chalcopyrite silver aluminum sulfide by PBEsol → modulus of rigidity (Hill average) 21.17 GPa, Young's modulus (Voigt–Reuss–Hill average) 58.02 GPa, elastic stiffness c11 95.50 GPa, elastic stiffness c12 66.20 GPa, elastic stiffness c13 65.10 GPa, elastic stiffness c33 88.61 GPa
YMg [R-3m] by PET-OMAD-S (machine-learned potential) → modulus of rigidity (Hill average) 21.43 GPa, Young's modulus (Voigt–Reuss–Hill average) 54.71 GPa, elastic stiffness c11 51.55 GPa, elastic stiffness c12 35.35 GPa, elastic stiffness c44 40.14 GPa, highest Γ-point phonon frequency of the simulation cell 223.5 1/cm [observed: YMg (Pm-3m): shear modulus = 26.8 GPa (Voigt average from measured stiffnesses)]
B3N2P [Imm2, orthorhombic] by PET-OMAD-S (machine-learned potential) → modulus of rigidity (Hill average) 214.0 GPa, Young's modulus (Voigt–Reuss–Hill average) 505.7 GPa, ν (Hill average) 0.182, theoretical Vickers hardness (H_v, empirical model) 32.31 GPa, speed of sound (longitudinal, polycrystalline) 12.87 km/s, transverse wave speed c_T in a polycrystalline solid 8.029 km/s
calcium zinc oxide (CaZn2O3) [I4/mmm, tetragonal] by SevenNet-0 (machine-learned potential) → modulus of rigidity (Hill average) 51.58 GPa, Young's modulus (Voigt–Reuss–Hill average) 137.1 GPa, elastic stiffness c11 196.5 GPa, elastic stiffness c12 82.26 GPa, elastic stiffness c13 104.2 GPa, elastic stiffness c33 242.8 GPa
defect chalcopyrite zinc gallium selenide by PET-OMAD-S (machine-learned potential) → modulus of rigidity (Hill average) 26.92 GPa, Young's modulus (Voigt–Reuss–Hill average) 66.19 GPa, elastic stiffness c11 60.56 GPa, elastic stiffness c12 27.43 GPa, elastic stiffness c13 30.66 GPa, elastic stiffness c33 69.90 GPa
cubic strontium chloride by PBEsol → modulus of rigidity (Hill average) 14.90 GPa, Young's modulus (Voigt–Reuss–Hill average) 39.55 GPa, elastic stiffness c11 72.91 GPa, elastic stiffness c12 20.92 GPa, elastic stiffness c44 10.08 GPa [observed: shear modulus = 16.1 GPa (fluorite), C11 = 70.2 GPa, C12 = 16.4 GPa, C44 = 9.45 GPa (fluorite, single crystal, 300 K, ultrasonic)]
ZnAl2Se4 [I-4] by PBEsol → modulus of rigidity (Hill average) 25.67 GPa, Young's modulus (Voigt–Reuss–Hill average) 64.15 GPa, elastic stiffness c11 62.67 GPa, elastic stiffness c12 30.15 GPa, elastic stiffness c13 33.45 GPa
lithium metasilicate (Li2SiO3) [Cmc21, orthorhombic] by PET-OMAD-S (machine-learned potential) → modulus of rigidity (Hill average) 50.84 GPa, Young's modulus (Voigt–Reuss–Hill average) 124.9 GPa, ν (Hill average) 0.228, speed of sound (longitudinal, polycrystalline) 7.545 km/s, transverse wave speed c_T in a polycrystalline solid 4.476 km/s, elastic Debye temperature θ_D 689.4 K
BrCl3Li4 [Pm-3m, cubic] by PBE → modulus of rigidity (Hill average) 18.96 GPa, Young's modulus (Voigt–Reuss–Hill average) 46.95 GPa, highest Γ-point phonon frequency of the simulation cell 271.6 1/cm, mixing energy relative to LiCl and LiBr in the Fm-3m structure 11.76 meV per atom, ν (Hill average) 0.238, speed of sound (longitudinal, polycrystalline) 4.741 km/s
yttrium lithium germanide (YLiGe) [P63mc, hexagonal] by PET-OMat-S (machine-learned potential) → modulus of rigidity (Hill average) 53.01 GPa, Young's modulus (Voigt–Reuss–Hill average) 123.8 GPa, elastic stiffness c11 134.6 GPa, elastic stiffness c12 26.24 GPa, elastic stiffness c13 32.11 GPa, elastic stiffness c33 109.8 GPa
tantalum molybdenum carbide (TaMoC2) [P-3m1, trigonal] by PET-OMAD-S (machine-learned potential) → modulus of rigidity (Hill average) 204.1 GPa, Young's modulus (Voigt–Reuss–Hill average) 504.9 GPa, elastic stiffness c11 532.4 GPa, elastic stiffness c12 157.7 GPa, elastic stiffness c13 210.3 GPa, elastic stiffness c33 691.5 GPa
Ba2TeS [P4/mmm] by PET-OMAD-S (machine-learned potential) → modulus of rigidity (Hill average) 19.77 GPa, Young's modulus (Voigt–Reuss–Hill average) 50.31 GPa, highest Γ-point phonon frequency of the simulation cell 134.6 1/cm, mixing energy relative to BaS and BaTe in the Fm-3m structure 84.61 meV per atom, ν (Hill average) 0.273, speed of sound (longitudinal, polycrystalline) 3.615 km/s